Computed values

Crystal	Space group	Case	measured	Method	Remark	Result
Sc2VS4Cl2	I4/mmm	-	-	DFT (LDA)	-	net magnetization 0.1 μB per atom
RuIr5	C2/m	-1.2% uniaxial strain parallel to [001]	-	MACE-MPA-0 (machine-learned potential)	-	ΔE vs. the undeformed cell 4.174 meV/atom; axial stress under uniaxial loading (tensile positive) -7.849 GPa
CrMn2GaN	Pmm2	-	-	SevenNet-l3i5 (machine-learned potential)	-	mean atomic volume 11 Å³/atom
Ni3AlBi	P-6m2	-	-	DFT (LDA)	-	heat of formation 0.1 eV atom⁻¹
Cd4S3Se	P3m1	-	-	DFT-PBE	-	heat of formation -0.6 eV atom⁻¹
Ba2ScTaO6	Pmm2	-	-	DFT-PBEsol	-	heat of formation -3.3 eV atom⁻¹
Y3Sc2N5	R-3m	-	-	DFT-PBE	-	mean atomic volume 13 Å³/atom
LiSbSe2	R-3m	-	-	DFT-PBEsol	-	elastic constant C13 25.18 GPa; elastic constant C33 61.55 GPa; elastic constant C44 24.59 GPa; Poisson's ratio (Hill) 0.246; longitudinal acoustic velocity (polycrystalline average) 3.848 km s⁻¹; aggregate shear-wave velocity V_S 2.234 km s⁻¹
MoSSe	-	2D sheet, biaxial in-plane strain ε = -1%	-	GFN1-xTB (tight binding)	-	calculated band-gap energy 1.4 eV
Y2PtZn	P4/mmm	+1% biaxial strain in the (001) plane	-	DFT-PBE	-	mean atomic volume 22 Å³/atom
FePt	Pm-3m	-	FePt (CuAuI type, P4/mmm): ordered moment = 2.8 μB (for Fe, 300 K, ordered, moment parallel to c, neutron diffraction)	PW91	not the ground state	electronic density of states near the Fermi level (within about 0.2 eV) 1.286 states/eV per atom; average band velocity magnitude at E_F 3.300 10⁵ m/s; spin polarization P close to the Fermi level -80.04 %; max. atomic spin moment m_s 2.960 μB
YSc2AlN4	Pm	-	-	PET-OMAD-S (machine-learned potential)	-	softest optical mode frequency at q = 0 (negative if unstable) 101.8 1/cm